r²SCAN gives Ti₂CoPt₉ (P4/mmm) a formation energy of -0.68 eV per atom. r²SCAN gives GdRu2Si2 (I4/mmm) a states at the Fermi level per eV per atom of its element (Gd 5d) of 0.58, a states at the Fermi level per eV per atom of its element (Gd 4f) of 0.028, a states at the Fermi level per eV per atom of its element (Ru 4d) of 0.52 and a states at the Fermi level per eV per atom of its element (Si 3p) of 0.19. r2SCAN+rVV10 predicts that Ba₂GaAsTe₅ (Pnma) has an elastic constant (C11) of 52.5 GPa, an elastic constant (C12) of 11.0 GPa, an elastic constant (C13) of 12.6 GPa, an elastic constant (C22) of 45.5 GPa, an elastic constant (C23) of 23.9 GPa and an elastic constant (C33) of 40.5 GPa. r²SCAN predicts that LaAg2Al5 (Immm) has a states at the Fermi level per eV per atom of its element (La 5d) of 0.63, a states at the Fermi level per eV per atom of its element (La 4f) of 0.13, a states at the Fermi level per eV per atom of its element (Ag 4d) of 0.062 and a states at the Fermi level per eV per atom of its element (Al 3p) of 0.22. r²SCAN predicts that TbFe₂Al₁₀ (Cmcm) has a largest spin moment within a sphere without 4f moments of 0.86 μB and a best other order less best altermagnet of -5.3 meV per magnetic atom. HSE06 gives Nd₂Br₃ (C2/m) (remark: 4f levels left out) a computed least direct gap of 1.09 eV. r²SCAN predicts that CaY2Cu2AgIn3 (Amm2) has an electrons per atom (filled shells, In 5s) of 1.3, a band centre from the Fermi level (filled shells, In 5s) of -5.71 eV, an electrons per atom (filled shells, In 5p) of 2.6 and a band centre from the Fermi level (filled shells, In 5p) of -2.23 eV. r2SCAN+rVV10 shifted to the HSE06 gap gives CeTeI (Pmmn) a refractive index at long wavelengths of 2.23, an electronic permittivity of 4.99, a refractive index at 589 nm of 2.35, a birefringence at long wavelengths of 0.149, a birefringence at 589 nm of 0.195 and an onset of direct absorption at 1 per μm of 3.19 eV.